Computed values

Compound  Space group  Case  Functional  Remark  Result
Cu(iPr-amd) adsorbed on Al-terminated θ-CuAl2(001) precovered with 21.9 Cu per nm²  -  1.83 nm² cell, iPr-amd: N,N'-diisopropylacetamidinate  RPBE//rev-vdW-DF2  the same calculation in rev-vdW-DF2 missed its lab check on clean surfaces; the surface itself rearranges; the layer rearranges into a lower form than its reference; the layer is metastable  adsorption energy (negative if bound) -2.48 eV; change in adsorption energy from the clean surface (positive if weaker) 0.39 eV
interstitial H in non-crystalline In-Zn oxide of metal ratio In:Zn = 1:5  -  -  HSE06  a learned potential made the glass; the activation energy is too high, to judge by measurements  standard deviation over samples of the long-range migration barrier from the deepest site (charge +1) 0.12 eV
InMe3 adsorbed on hydroxylated rutile SnO2(110), with 4.7 terminal OH and 4.7 bridging OH per nm²  -  coverage 0.78 per nm², reacted: split into InCH3 (on O) and C2H6 (unbound), 2 In-C bonds opened and 1 C-C bond formed  rev-vdW-DF2//r2SCAN+rVV10  not checked against measurements; electrons probably enter the slab's conduction band, so it's sensitive to the cell and method; depends on the slab's thickness; other products may be lower  reactive adsorption energy from the gas (negative if exothermic) -2.24 eV
bare (100) face of TiN  -  reaction Ru(PhEt)(Et-chd) → Ru(PhEt)* + Et-chd* (Ru(PhEt)(Et-chd) = (1-ethyl-1,4-cyclohexadiene)(ethylbenzene)ruthenium) at a full inhibitor layer of pyridine (bound by pyridine → C5H4N* + ½ H2; 4.5 per nm²), less one molecule per cell,, 1.78 nm² surface unit cell, gas-phase pressure of 10 Pa  transition-state theory on rev-vdW-DF2//r2SCAN+rVV10  not checked against measurements; from a constrained structure, not a true saddle; its electronic state is in doubt; the final products' energy is unknown; with estimated vibrations  log10 of the net rate per site in s⁻¹, ignoring competing reactions (150 °C) -50.8; log10 of the net rate per site in s⁻¹, ignoring competing reactions (250 °C) -41.4; log10 of the net rate per site in s⁻¹, ignoring competing reactions (350 °C) -34.9
amorphous InGaZnO4 of low density (4.75 g/cm³)  -  O atom (bonded to 2 In and 1 Zn; 2.74 Å from the defect) at an O vacancy holding one H (charge +1; as H on metal; the missing O was bonded to 2 In and 1 Zn; nearest metals In at 1.7 Å, In at 2.4 Å, Ga at 3.1 Å, Zn at 3.3 Å and In at 3.6 Å)  r2SCAN  not checked against measurements; a learned potential made the glass; without the cell's charged background, about 0.2 eV higher per unit of positive charge; with the core hole its sign may differ  initial-state O 1s binding-energy shift (relative to its element's mean in the defect-free film) -0.02 eV; initial-state O 1s binding-energy shift (relative to the same atom without the defect) 0.35 eV
a-InGaZnO (In:Ga:Zn = 5:1:3)  -  O atom (bonded to 2 In, 1 Ga and 1 Zn; 2.71 Å from the defect) at an O vacancy holding two H (charge 0; as two H on metals; the missing O was bonded to 2 In and 1 Zn; nearest metals In at 2.1 Å, In at 2.1 Å, Zn at 2.2 Å, In at 3.2 Å and Zn at 3.2 Å)  HSE06 on r2SCAN geometries  such values missed their lab check; a learned potential made the glass; the sign means little, as η is near 1  quadrupole coupling C_Q of ¹⁷O -1.87 MHz
amorphous In-Zn-O with In:Zn = 1:3  -  Zn atom (bonded to 4 O and 1 H; to 4 O without the defect; 1.71 Å from the defect) at interstitial H (charge -1; as H on metal; nearest metals Zn at 1.7 Å, Zn at 1.7 Å, Zn at 2.5 Å, Zn at 2.7 Å and Zn at 2.8 Å)  r2SCAN  such values missed their lab check; a learned potential made the glass; usually not the lowest form at this charge  quadrupole coupling C_Q of ⁶⁷Zn 17.4 MHz; field-gradient asymmetry η 0.41
formation of [Ni(NH3)3(H2O)3]²⁺ from [Ni(NH3)2(H2O)4]²⁺ and NH3 in aqueous solution with release of H2O  -  -  ωB97M-V/C-PCM//B3LYP-D4 with no outer waters  the same calculation in ωB97M-V/SMD missed its lab check  log10 of the binding constant at 25 °C 4.0
a-InGaZnO (In:Ga:Zn = 4:2:3)  -  In atom (with a share of the trapped electrons; neighbours O at 2.20, 2.21, 2.33, 2.37 and 2.39 Å; nearest metal In at 3.18 Å; 2.86 Å from the defect) at interstitial H (charge -1; as a hydroxyl; nearest metals Zn at 2.5 Å, In at 2.7 Å, In at 2.7 Å, In at 2.9 Å and Ga at 3.1 Å)  HSE06 ΔSCF on r2SCAN geometries  not checked against measurements; a learned potential made the glass; it may ionize in a larger cell; metals trap two of the electrons, and in HSE06 such forms are almost never as stable as charge +1; without the cell's charged background, about 0.2 eV higher per unit of positive charge  core-level In 3d binding-energy shift (relative to its element's mean in the defect-free film) -0.18 eV
the gas-phase reaction SiMe3(OEt) + H2O → SiMe2(OH)(OEt) + CH4  -  -  transition-state theory on PBE0-D3(BJ)  not checked against measurements; the barrier from the reactants' complex may be much higher  log10 of the rate per molecule in s⁻¹ under 100 Pa of the co-reactant (200 °C) -17.4; log10 of the rate per molecule in s⁻¹ under 100 Pa of the co-reactant (300 °C) -14.0; log10 of the rate per molecule in s⁻¹ under 100 Pa of the co-reactant (400 °C) -11.6
clean Ru(0001)  -  reaction Ru(cymene)(chd) → Ru(cymene)* + chd* (Ru(cymene)(chd) = (1,3-cyclohexadiene)(p-cymene)ruthenium) at a full inhibitor layer of acetylacetone (enol) (bound by Hacac → C5H7O2* + ½ H2; 2.5 per nm²), in-plane cell area 1.57 nm²  r2SCAN+rVV10  not checked against measurements; from a constrained structure, not a true saddle; its electronic state is in doubt; the inhibitors move aside, over an unknown barrier  transition-state energy (relative to the separated reactants) 2.79 eV; activation barrier (from the adsorbed state) 3.84 eV; shift of the transition-state energy by the inhibitor (inhibited less uninhibited surface, each at its best site) 5.59 eV
gas-phase abstraction pathway from RhCl(PF3)2 + H to Rh(PF3)2 + HCl  -  -  transition-state theory with Eckart tunneling on ωB97M-V//ωB97X-D3(BJ)  not checked against measurements; in ωB97M-V at 300 °C it's limited by collisions, so only an upper bound; part of the path wasn't followed, so the barrier may be higher; overstated, as the saddle lies below the reactants  log10 of the rate constant in cm³ molecule⁻¹ s⁻¹ (100 °C, high-pressure limit) -8.7; log10 of the rate constant in cm³ molecule⁻¹ s⁻¹ (200 °C, high-pressure limit) -8.6; log10 of the rate constant in cm³ molecule⁻¹ s⁻¹ (300 °C, high-pressure limit) -8.6; log10 of the rate constant in cm³ molecule⁻¹ s⁻¹ (400 °C, high-pressure limit) -8.5
short-circuited Pd(001)/KNbO3(001)/Pd(001) capacitor with a tetragonal P4mm film  -  17 cation planes thick, ending in KO, fcc Pd strained to fit the film, abrupt single-domain model  RPBE on r2SCAN+rVV10 geometries  the same calculation in r2SCAN+rVV10 missed its lab check; includes any change in the interface's bonding  change in the electron barrier on polarization switching (pointing away from the electrode minus toward it) 0.69 eV
first intermediate in the aqueous cleavage of the Si-Si bond of Si(OH)2-Si on an edge of a ten-atom cage cut from silicon and capped with H, as on a (100) face (a cluster model of silicon) by OH⁻  -  3 further explicit waters, etchant at 1 mol/L, associative path; at this point: adduct  ωB97M-V/SMD//B3LYP-D4  -  Si-Si Wiberg bond order (bond to the leaving group) 0.82; intrinsic atomic orbital charge on the central Si 1.29 e; intrinsic atomic orbital charge on the leaving Si -0.09 e
polar orthorhombic ZrO2 with Ge substituting for 6.25% of the cations  -  (111) growth plane, -2% biaxial strain, disorder represented by a single quasi-random Zr30Ge2O64 supercell  r2SCAN+rVV10  -  density 6.120 g/cm³; effective polar phonon frequency 287 cm-1
adsorbed PH3 on Ir(111)  -  -  optB88-vdW//rev-vdW-DF2  the same calculation in rev-vdW-DF2 missed its lab check on binding energies; some starts fell apart, so it may be short-lived  harmonic free energy of adsorption at 10 Pa (200 °C) -0.70 eV; harmonic free energy of adsorption at 10 Pa (300 °C) -0.47 eV; harmonic free energy of adsorption at 10 Pa (400 °C) -0.25 eV
a-InGaZnO (In:Ga:Zn = 1:2:1)  -  O atom (bonded to 3 Ga; 3.01 Å from the defect) at interstitial H (charge -1; as H on metal; nearest metals Ga at 1.5 Å, Ga at 2.7 Å, In at 2.8 Å, Ga at 3.0 Å and Ga at 3.0 Å)  r2SCAN  not checked against measurements; a learned potential made the glass; usually not the lowest form at this charge; includes a lasting rearrangement of the glass; without the cell's charged background, about 0.2 eV higher per unit of positive charge; with the core hole its sign may differ  initial-state O 1s binding-energy shift (relative to its element's mean in the defect-free film) 0.39 eV; initial-state O 1s binding-energy shift (relative to the same atom without the defect) -0.09 eV
amorphous Al2O3 surface bearing 7.2 OH groups per nm²  -  reaction [C4H10O3P]* + Ru(tmm)(CO)3 → [C4H10O3P]Ru(tmm)(CO)2* + CO (Ru(tmm)(CO)3 = tricarbonyl(trimethylenemethane)ruthenium) at a full inhibitor layer of butylphosphonic acid (bound by BuPO3H2 + OH* → PC4H10O3* + H2O; 5.4 per nm²), 1.11 nm² surface unit cell, gas-phase pressure of 10 Pa  transition-state theory on HSE06-D3(BJ)//r2SCAN+rVV10  not checked against measurements; from a constrained structure, not a true saddle; one patch of a glass that a learned potential made; the final products' energy is unknown; the reference layer relaxed to a lower form; the slab has a lower form; with estimated vibrations  log10 of the net rate per site in s⁻¹, ignoring competing reactions (150 °C) -42.5; log10 of the net rate per site in s⁻¹, ignoring competing reactions (250 °C) -34.7; log10 of the net rate per site in s⁻¹, ignoring competing reactions (350 °C) -29.4
amorphous SiO2 with 4.1 Si-CH3 groups/nm²  -  C atom (in C4H10Al; bonded to 2 H, C and Al; one of 2 alike) of reacted AlEt3 (split into C4H10Al (on O) and C2H5 (on Si)), adsorbed at a surface density of 0.69 × 10¹⁴ per cm²  r2SCAN on r2SCAN+rVV10 geometries  one small patch, and a learned potential made the glass; other products may be lower  Bader charge of C (ground state) -0.48 e; Bader charge of C (with the core hole, counting its charge) -1.32 e; adsorbate's gain of Bader electrons with the core hole (which overstates the charge transfer) 0.09
scandium monosilicide  Cmcm, No. 63  0.2 at.% Si-rich  r2SCAN + transition-state theory with r2SCAN vibrations  this method missed its lab check on diffusion in compounds; a lower path may exist  Arrhenius activation energy at 300 °C of the net-transport (not tracer) diffusivity of whole formula units (along b) 3.56 eV; log10 of the net-transport (not tracer) diffusivity of whole formula units in cm²/s at 100 °C (along b) -49.5; log10 of the net-transport (not tracer) diffusivity of whole formula units in cm²/s at 300 °C (along b) -32.8; log10 of the net-transport (not tracer) diffusivity of whole formula units in cm²/s at 400 °C (along b) -28.2; prefactor of the net-transport (not tracer) diffusivity of whole formula units (along b) 0.03 cm²/s; activation volume of the net-transport (not tracer) diffusivity of whole formula units (along b) 1.08 atomic volumes
the Ti-terminated rock-salt TiN(111) / hcp Ru(0001) junction  -  listed from the bottom up, matched at 7:9 surface cells, strained by up to 1.2%, each crystal's close-packed rows turned from the last one's by 19°  r2SCAN  an idealized interface  interlayer spacing (between the lower TiN and the upper Ru) 2.23 Å; shortest N-Ru distance (between the lower TiN and the upper Ru) 3.44 Å; shortest Ti-Ru distance (between the lower TiN and the upper Ru) 2.40 Å
otherwise H-covered Si(001) with a (2×1) reconstruction  -  reaction SiH2Cl2(g) → SiH2Cl* + Cl* (dissociative adsorption) at neighbouring atoms of two dimers in one row (bare Ge and bare Ge), in-plane supercell area 2.36 nm²  transition-state theory on RPBE//r2SCAN+rVV10  r2SCAN+rVV10 missed its lab check on barriers; a barrierless path may exist  log10 of the rate of crossing the barrier in s⁻¹ (from the gas at 1 Torr, per free site, 400 °C) -2.3; log10 of the rate of crossing the barrier in s⁻¹ (from the gas at 1 Torr, per free site, 600 °C) -1.4; log10 of the rate of crossing the barrier in s⁻¹ (from the gas at 1 Torr, per free site, 800 °C) -0.8; log10 of the rate of crossing the barrier in s⁻¹ (from the gas at 1 Torr, per free site, 1000 °C) -0.3
the reaction SiH2I* → SiHI* + H* on Si-terminated C49-TiSi2(021) (axes a < c < b)  -  -  harmonic transition-state theory on RPBE//rev-vdW-DF2  -  log10 of the forward rate constant in s⁻¹ (200 °C) 7.3; log10 of the forward rate constant in s⁻¹ (300 °C) 8.3; log10 of the forward rate constant in s⁻¹ (400 °C) 9.1; log10 of the backward rate constant in s⁻¹ (300 °C, per site at unit coverages) 5.9
gas-phase reaction HfCp(NEt2)3 → HfCp(NEt2)2 + NEt2  -  -  a collision-limit estimate on ωB97M-V//PBE0-D3(BJ)  not checked against measurements  log10 of an upper bound on the high-pressure rate constant in s⁻¹ (200 °C) -19.8; log10 of an upper bound on the high-pressure rate constant in s⁻¹ (300 °C) -12.7; log10 of an upper bound on the high-pressure rate constant in s⁻¹ (400 °C) -7.7
H-terminated Si(001)-(2×1)  -  neutral As atom on Si's site, in-plane supercell area 2.36 nm²  RPBE//r2SCAN+rVV10  r2SCAN+rVV10 missed its lab check  segregation energy from the ninth atomic layer to the top atomic layer (negative if favourable) 0.41 eV; segregation energy from the ninth atomic layer to the second atomic layer (negative if favourable) 0.01 eV; segregation energy from the ninth atomic layer to the third atomic layer (between the dimer rows) (negative if favourable) 0.10 eV; segregation energy from the ninth atomic layer to the third atomic layer (under a dimer row) (negative if favourable) 0.02 eV; segregation energy from the ninth atomic layer to the fourth atomic layer (between the dimer rows) (negative if favourable) 0.07 eV; segregation energy from the ninth atomic layer to the fourth atomic layer (under a dimer row) (negative if favourable) 0.01 eV
interstitial O in amorphous In-Ga oxide (In:Ga = 3:1)  -  at a site where it rests at charge 0 as a peroxide ion, with O bonded to In at 2.20 Å, In at 2.24 Å, and O bonded to Ga at 1.89 Å, In at 2.14 Å  HSE06  a learned potential made the glass; not checked against measurements, and a related check on crystals missed; one site in one model  transition level above valence band (0/-2) 1.71 eV
hydroxylated m-HfO2(-111) with 2.3 terminal and 2.3 bridging OH groups per nm²  -  band of the bend of OH bonded to Hf (one mode per cell) at the reacting site before the step O-H* + SiMe3(NMe2) → O-SiMe3* + HNMe2, 1.3 nm² per periodic cell  r2SCAN+rVV10  not checked against measurements  infrared intensity (per cell, field normal to the surface) 26 km/mol
amorphous In-Ga-Zn oxide (In:Ga:Zn = 1:1:2)  -  O atom (bonded to 1 In and 3 Zn; 3.59 Å from the defect) at an O vacancy holding one H (charge +1; as H on metal; the missing O was bonded to 1 In, 1 Ga and 2 Zn; nearest metals Zn at 1.9 Å, Ga at 1.9 Å, In at 2.2 Å, Zn at 2.4 Å and In at 3.4 Å)  r2SCAN  not checked against measurements; a learned potential made the glass; without the cell's charged background, about 0.2 eV higher per unit of positive charge; with the core hole its sign may differ  initial-state O 1s binding-energy shift (relative to its element's mean in the defect-free film) -0.19 eV; initial-state O 1s binding-energy shift (relative to the same atom without the defect) 0.00 eV
amorphous MoO3 with 4.1 OH/nm² (model of the native oxide on Mo)  -  reaction aniline → C6H7N(H)* (in which the surface's O-H bond parts, with what it took from the surface in brackets), 1.46 nm² surface unit cell, gas-phase pressure of 10 Pa  transition-state theory on rev-vdW-DF2//r2SCAN+rVV10  this method missed its lab check on sticking probabilities; an electron probably moves on adsorption; no saddle was found; one patch of a glass that a learned potential made; the adsorbed molecule is an ion; the product can fall back, so it assumes a further step that takes 1 s  log10 of the net rate per site in s⁻¹, ignoring competing reactions (150 °C) -1.7; log10 of the net rate per site in s⁻¹, ignoring competing reactions (250 °C) -4.1; log10 of the net rate per site in s⁻¹, ignoring competing reactions (350 °C) -5.7; log10 of the net rate per site in s⁻¹, ignoring competing reactions (450 °C) -6.8
YNiAl3  Pnma, No. 62  r2SCAN-optimized geometry with lattice parameters b < a < c  r2SCAN  -  product ρλ of resistivity and mean free path (constant mean free path, along a) 31.4 ×10⁻¹⁶ Ω m²; product ρλ of resistivity and mean free path (constant mean free path, along b) 9.88 ×10⁻¹⁶ Ω m²; product ρλ of resistivity and mean free path (constant mean free path, along c) 42.7 ×10⁻¹⁶ Ω m²; product ρλ of resistivity and mean free path (constant mean free path, from the conductivity's mean over directions) 19.2 ×10⁻¹⁶ Ω m²
an isolated pair of neutral Cl and K atoms  -  lowest electronic state found, relative to the separate atoms  scalar-relativistic LDA  not checked against measurements  interaction energy (0.15 Å apart) 11243.7 eV; interaction energy (0.2 Å apart) 6452.0 eV; interaction energy (0.25 Å apart) 4110.1 eV; interaction energy (0.3 Å apart) 2828.4 eV; interaction energy (0.35 Å apart) 1949.7 eV; interaction energy (0.4 Å apart) 1381.5 eV
Pbcn HfO2 doped with W on 12.5% of cation sites, charge-compensated by vacancies on 6.25% of cation sites  -  unstressed, disorder represented by a single Hf26W4O64 quasirandom cell  HSE06 on r2SCAN+rVV10 geometries  not checked against measurements  highest filled level relative to the polar Pca21 phase's (aligned at the anions) -0.26 eV; lowest empty level relative to the polar Pca21 phase's (aligned at the anions) 0.01 eV